crystal	case	theory	remark	result
splitting of adsorbed Al(CH3)2Cl into adsorbed Al(CH3)2 and one chlorine adatom on Al-terminated RuAl(100) with aluminum predeposited at an areal density of 14.9 atoms/nm²	cell cross-section 1.07 nm^2	harmonic transition-state theory on r2SCAN+rVV10//rev-vdW-DF2	the same calculation in rev-vdW-DF2 missed its lab check on clean surfaces' barriers; the layer is metastable; may be too fast, as any rise to the separated fragments isn't counted	log₁₀ of the forward rate constant k_f (s⁻¹) at 200 °C 9.4; log₁₀ of the forward rate constant k_f (s⁻¹) at 300 °C 10.2; log₁₀ of the forward rate constant k_f (s⁻¹) at 400 °C 10.7; log10 γ at 300 °C, γ = reaction probability per gas-surface collision 0.0
reaction Al(acac)Cl2* → AlCl2* + acac* on Al/Cu-terminated θ-CuAl2(101)	acac: acetylacetonate	harmonic transition-state theory on RPBE//rev-vdW-DF2	DFT didn't follow the whole path; the reactant is unbound in this method, so this means little	log₁₀ of the forward rate constant k_f (s⁻¹) at 200 °C 13.0; log₁₀ of the forward rate constant k_f (s⁻¹) at 300 °C 13.1; log₁₀ of the forward rate constant k_f (s⁻¹) at 400 °C 13.1
elementary step CHCHCHCH* + * → CHCHCH* + CH* on Al-terminated Ni2Al3(10-11)	-	harmonic transition-state theory on RPBE//rev-vdW-DF2	-	log₁₀ of the forward rate constant k_f (s⁻¹) at 200 °C 3.7; log₁₀ of the forward rate constant k_f (s⁻¹) at 300 °C 5.4; log₁₀ of the forward rate constant k_f (s⁻¹) at 400 °C 6.6; log10 of the reverse rate coefficient in s⁻¹ per surface site at 300 °C, for unit coverages of the reacting species -6.3
Si3H8* scission to SiH3SiHSiH3* + H* over Ni-terminated δ-phase Ni2Si (100) (lattice axes b < a < c) carrying 2.9 preadsorbed CH2CHCH2 per nm²	cell cross-section 1.05 nm^2	harmonic transition-state theory on r2SCAN+rVV10//rev-vdW-DF2	the same calculation in rev-vdW-DF2 missed its lab check on clean surfaces' barriers; the layer rearranges into a higher form than its reference, and a lower one may exist; an adsorbate has partly split; it may split as it lands	log₁₀ of the forward rate constant k_f (s⁻¹) at 200 °C 11.5; log₁₀ of the forward rate constant k_f (s⁻¹) at 300 °C 11.8; log₁₀ of the forward rate constant k_f (s⁻¹) at 400 °C 12.0
RhCl(CO)2(a) → RhCl(CO)(a) + CO(a) on Rh(211) precovered with 7.5 × 10¹⁴ CH3/cm²	cell cross-section 1.07 nm^2	harmonic transition-state theory on r2SCAN+rVV10//rev-vdW-DF2	the same calculation in rev-vdW-DF2 missed its lab check on clean surfaces' barriers; the layer rearranges into a higher form than its reference, and a lower one may exist; the slab's lower magnetic state isn't used; may be too fast, as any rise to the separated fragments isn't counted	log₁₀ of the forward rate constant k_f (s⁻¹) at 200 °C 8.2; log₁₀ of the forward rate constant k_f (s⁻¹) at 300 °C 9.1; log₁₀ of the forward rate constant k_f (s⁻¹) at 400 °C 9.7; log10 of the reactive sticking probability at 300 °C, assuming no blocking by the layer 0.0
reaction Ni(CH2CHCH2)(Cp)* → Ni(CH2CHCH2)* + (Cp)* on Ni/Si-terminated NiSi(111) precovered with 2.6 H per nm²	cell cross-section 1.16 nm^2	harmonic transition-state theory on r2SCAN+rVV10//rev-vdW-DF2	the same calculation in rev-vdW-DF2 missed its lab check on clean surfaces' barriers; the layer rearranges into a higher form than its reference, and a lower one may exist; the barrier may be too high, as the path starts above the reactants' lowest state; DFT didn't follow the whole path; may be too fast, as any rise to the separated fragments isn't counted	log₁₀ of the forward rate constant k_f (s⁻¹) at 200 °C 7.0; log₁₀ of the forward rate constant k_f (s⁻¹) at 300 °C 8.1; log₁₀ of the forward rate constant k_f (s⁻¹) at 400 °C 8.9
Ru(CH2CHCHCH2)(CO)3(ads) → Ru(CH2CHCHCH2)(CO)2(ads) + CO(ads) on O-covered Ru(0001), initial O coverage 10.1 atoms nm⁻²	cell cross-section 1.59 nm^2	harmonic transition-state theory on RPBE//rev-vdW-DF2	a ligand is bound by another atom than usual; the barrier may be too high, as the path starts above the reactants' lowest state; the saddle has no imaginary mode on a rigid slab; may be too fast, as any rise to the separated fragments isn't counted; the reactant is unbound in this method, so this means little	log₁₀ of the forward rate constant k_f (s⁻¹) at 200 °C 11.5; log₁₀ of the forward rate constant k_f (s⁻¹) at 300 °C 11.8; log₁₀ of the forward rate constant k_f (s⁻¹) at 400 °C 12.1
Ta(CH3)3Cl2(a) → Ta(CH3)3Cl(a) + Cl(a) on Si-terminated TaSi2(10-12) predosed to a coverage of 6.5 I atoms/nm²	cell cross-section 1.53 nm^2	harmonic transition-state theory on r2SCAN+rVV10//rev-vdW-DF2	the same calculation in rev-vdW-DF2 missed its lab check on clean surfaces' barriers; the surface itself rearranges; an adsorbed state may be short-lived; the saddle has no imaginary mode on a rigid slab; the layer rearranges into a higher form than its reference, and a lower one may exist; the search may have missed a lower arrangement of the layer; the saddle is mainly another motion than the bond's breaking; may be too fast, as any rise to the separated fragments isn't counted	log₁₀ of the forward rate constant k_f (s⁻¹) at 200 °C -8.3; log₁₀ of the forward rate constant k_f (s⁻¹) at 300 °C -5.1; log₁₀ of the forward rate constant k_f (s⁻¹) at 400 °C -2.9